Calculated properties

When BiIn₂GaO₆ (bismuth indium gallium oxide) (space group #146) is calculated with PBE, the formation energy per atom is -1.47 eV/atom.
We ran PBEsol on MnNiZn₂Te₄ (manganese nickel zinc telluride) (space group #25) (remark: doubtful: it includes the strain energy of another functional's geometry) and found that its formation energy per atom is -0.12 eV/atom.
When GeSc₄Te₇ (space group #164) is calculated with rev-vdW-DF2, the formation energy per atom is -1.01 eV/atom.
When NbMoN₂ (niobium molybdenum nitride) (space group #187) is calculated with PBEsol, the formation energy per atom is -0.83 eV/atom.
When BaPbTiSnO₆ (space group #129) is calculated with PBE, the formation energy per atom is -2.21 eV/atom.
We ran PBE on Ba₂PbTiO₆ (barium lead titanium oxide) (space group #225) and found that its formation energy per atom is -2.36 eV/atom.
When Mo6PbSn (space group Pm-3) is calculated with PET-OMAD-S (machine-learned potential), the formation energy per atom is 0.22 eV/atom.
When HfW₂O₆ (hafnium tungsten oxide) (space group #5) is calculated with LDA (remark: doubtful: it includes the strain energy of another functional's geometry), the formation energy per atom is -2.44 eV/atom.
We ran PET-OMat-S (machine-learned potential) on LiBeP (lithium beryllium phosphide) (space group #129) and found that its formation energy per atom is -0.60 eV/atom.
When Mn₃Ni₃SbP₂ (space group #174) is calculated with PBE, the formation energy per atom is -0.35 eV/atom.
When cubic HfO2 (space group Fm-3m) is calculated with SevenNet-0 (machine-learned potential), the formation energy per atom is -3.51 eV/atom. In experiments on HfO2 (monoclinic, P21/c), the formation enthalpy is -1144.7 kJ/mol (298 K).
When GaB3N2As2 (space group Amm2) is calculated with PET-OMat-S (machine-learned potential), the formation energy per atom is 0.24 eV/atom.
When Cd₂SrIrO₆ (cadmium strontium iridium oxide) (space group #225) is calculated with PBEsol, the formation energy per atom is -0.96 eV/atom.
When intermetallic Au₃Cu₃Sn₅In (space group #156) is calculated with PBEsol, the formation energy per atom is -0.14 eV/atom.
We ran PET-OMat-S (machine-learned potential) on In4Ga3Sb6As (space group R3m) and found that its formation energy per atom is -0.13 eV/atom.
We ran MACE-MPA-0 (machine-learned potential) on Ag₈S (silver sulfide) (space group #71) and found that its formation energy per atom is 0.15 eV/atom.